When Bi2O2BrCl (P4/nmm) is calculated with r²SCAN+D4, the net magnetization is 0.00 μ_B/atom.
When orthorhombic NiGe is calculated with r2SCAN, the net magnetization is 0.00 μ_B/atom.
When Sc3ZrO (P4/mmm) is calculated with r²SCAN+rVV10, the net magnetization is 0.00 μ_B/atom.
When Zr3CuC (Cmcm) is calculated with r2SCAN, the net magnetization is 0.00 μ_B/atom.